| Formula | Space group | Case | Functional | Remark | Average electron effective mass [m_e] |
|---|---|---|---|---|---|
| ordered CdS0.6Se0.2Te0.2 | R3m, rhombohedral | - | MS-PBEl | doubtful: the gap is so narrow that the bands may be inverted | 0.09 |
| GaAl2SbAs2 | Imm2, orthorhombic | - | MVS | - | 0.35 |
| TiSi2C3 | Pmm2, orthorhombic | - | DFT (r2SCAN) | doubtful: two programs disagree under PBEsol | 0.53 |
| Cu2AlBSe4 | I-4, tetragonal | - | DFT-PBEsol | - | 0.13 |
| Ba3O2Se | P-3m1, trigonal | - | TASK | - | 0.49 |
| MgAl2Se4 | P-42m, tetragonal | - | DFT (LDA) | - | 0.23 |
| Rb2Li2ThO4 | C2/m, monoclinic | - | AM05 | - | 0.51 |
| CsN3 | R-3m, rhombohedral | - | DFT (r2SCAN) | - | 0.82 |
| ordered Mg0.25Cd0.75S0.5Te0.5 | Pm, monoclinic | - | HISS+SOC | - | 0.17 |
| RbSnH | P2_1/m, monoclinic | - | HISS+SOC | - | 0.17 |
| B7As2Sb5 | R3m | - | DFT-PBEsol | - | 0.30 |
| HgCN2 | R-3m, rhombohedral | - | DFT (LDA) | - | 0.53 |
| Ba4BiSbO8 | Cmmm, orthorhombic | - | rev-vdW-DF2 | - | 0.51 |
| Al5NPAs3 | Cm | - | r2SCAN+D3(BJ)-ATM | - | 0.46 |
| Tl2SCl6 | Fm-3m, cubic | - | DFT-PBEsol | - | 0.51 |
| CdB2SiO6 | R-3, rhombohedral | - | DFT-PBEsol | - | 0.57 |
| LaBiO4 | C2/c, monoclinic | - | DFT-PBEsol | - | 0.37 |
| Cs2ZnTiTe4 | I-42m, tetragonal | - | r2SCAN+SOC | - | 1.26 |
| MgZn5Te6 | P3m1, trigonal | - | AM05 | - | 0.10 |
| ordered Ga0.6Al0.4As0.8Sb0.2 | Cm, monoclinic | - | AK13 | - | 0.13 |
| Ac2AlInTe4 | Pm | - | DFT (LDA) | - | 0.30 |
| Ag4OSe | P4mm, tetragonal | - | SCAN+rVV10 | - | 0.18 |
| CaBeAsH | P3m1, trigonal | - | PBEsol+D3(BJ) | - | 0.66 |
| β-SrCN2 | R-3m, rhombohedral | at 8 GPa | DFT (LDA) | - | 0.56 |